{"compound": "HfRu2MoO8", "space_group": "P2/m", "method": "DFT-PBEsol", "volume [Å³ per atom]": 11.1}
{"compound": "Sr4As2O", "space_group": "I4/mmm", "system": "+1.5% uniaxial strain along [110]", "method": "DFT-PBEsol", "remark": "doubtful", "static permittivity": 50.9}
{"compound": "SbAl5PAs5", "space_group": "Cm", "method": "r2SCAN+D4", "mean electron mass [electron masses]": 0.34}
{"compound": "AlB2-type zirconium diboride", "space_group": "P6/mmm", "method": "BLYP", "energy of formation [eV per atom]": -0.90, "observed": "formation enthalpy -76.7 kcal/mol (reference value adopted for thermochemical estimates)"}
{"compound": "ordered Sc0.5In0.5N", "space_group": "R-3m", "system": "-1.5% uniaxial strain along [0001]", "method": "MACE-MPA-0 (machine-learned potential)", "remark": "without LO-TO splitting", "top optical phonon [cm⁻¹]": 500}
{"compound": "ZrHfSiO6", "space_group": "P2", "system": "at 0.5 GPa", "method": "HSE06@PBE", "calculated smallest direct gap [eV]": 6.484}
{"compound": "ordered In0.25Ga0.25Al0.5Sb", "space_group": "P1", "system": "Cm order with 46% unlike pairs", "method": "DFT-PBE", "lattice constant a [Å]": 4.471, "lattice constant b [Å]": 7.729, "lattice constant c [Å]": 7.757, "density [g/cm³]": 4.766, "mean distance to the nearest neighbour [Å]": 2.708}
{"compound": "Ga2ScAlO6", "space_group": "R3", "system": "R3 order with 88% unlike pairs", "method": "SevenNet-0 (machine-learned potential)", "energy of formation [eV per atom]": -2.55}